First-principles data

At the r²SCAN level, tetragonal Pt$_{14}$NiW (space group P4/mmm, #123) shows an E$_{form}$ of -0.12 eV per atom.
According to r²SCAN, tetragonal Pt$_{4}$Sr$_{2}$Ge$_{3}$P (space group P$\bar{4}$m2, #115) has an E$_{form}$ of -0.86 eV per atom.
According to r²SCAN, MgCo2Al9 (space group P6/mmm) has an E$_{form}$ of -0.20 eV per atom.
At the r²SCAN level, β-quartz germanium(IV) oxide shows an E$_{form}$ of -1.68 eV per atom. In the lab, GeO2 (phase not stated) shows a formation enthalpy of -580 kJ/mol (298 K).
At the r²SCAN level, monoclinic CuLi$_{3}$P$_{3}$ (space group C2/m, #12) shows an E$_{form}$ of -0.56 eV per atom.
According to r2SCAN+rVV10, monoclinic Y$_{2}$PmK$_{3}$S$_{6}$ (space group C2/m, #12) has an E$_{form}$ of -2.19 eV per atom.
At the r²SCAN level, tetragonal Al$_{2}$Au$_{9}$Ca (space group I4$_{1}$/amd, #141) shows an E$_{form}$ of -0.36 eV per atom.
At the r²SCAN level, rhombohedral Cu$_{2}$PtLa (space group R3m, #160) shows an E$_{form}$ of -0.54 eV per atom.
At the r2SCAN+rVV10 level, trigonal NaRbPH (space group P3m1, #156) shows an E$_{form}$ of -0.43 eV per atom.
According to r²SCAN, tetragonal CuPt$_{2}$Rh (space group I4/mmm, #139) has an E$_{form}$ of -0.09 eV per atom.
At the r2SCAN+rVV10 level, rhombohedral NpY$_{3}$Tl$_{4}$Se$_{8}$ (space group R$\bar{3}$m, #166) shows an E$_{form}$ of -1.54 eV per atom.
At the r²SCAN level, orthorhombic niobium oxide phosphate (NbO(PO$_{4}$)) (space group Pnma, #62) shows an E$_{form}$ of -2.68 eV per atom.
According to r²SCAN, hexagonal CoMnAs (space group P$\bar{6}$2m, #189) has an E$_{form}$ of -0.28 eV per atom.
According to r²SCAN, Ag2Zn7Al2 (space group C2/m) has an E$_{form}$ of 0.04 eV per atom.
According to r²SCAN, orthorhombic Ir$_{3}$Ni$_{3}$Ta$_{2}$ (space group Pmmm, #47) has an E$_{form}$ of -0.53 eV per atom.
According to r²SCAN, tetragonal Al$_{4}$Au$_{3}$PdSr$_{2}$ (space group P$\bar{4}$m2, #115) has an E$_{form}$ of -0.72 eV per atom.